compound  symmetry  case  method  result
YNi3P2  Pmmn  (312) surface, slab: large  DFT-r2SCAN  meta-GGA (r2SCAN) adsorption energy for *N -0.99 eV; meta-GGA (r2SCAN) adsorption energy for *O -2.21 eV; E_ads(N) − E_ads(O) (r2SCAN) 1.222 eV
tetragonal Fe5Ga2Si  I4/mmm  -  DFT-r2SCAN  ρ 7.58 g cm⁻³; decomposition energy ΔE_d (compound minus competing phases) 46 meV/atom; cohesive energy (E_coh) 4.33 eV/atom; total DOS at the Fermi energy 0.54 per eV per atom
monoclinic RuVTe3  P21/m  (100) surface plane  r2SCAN+rVV10  E_vac − E_F 4.7 eV
rhombohedral Sc3N2  R-3m  (01-18) surface plane  DFT-r2SCAN  γ_surf 1.4 J/m2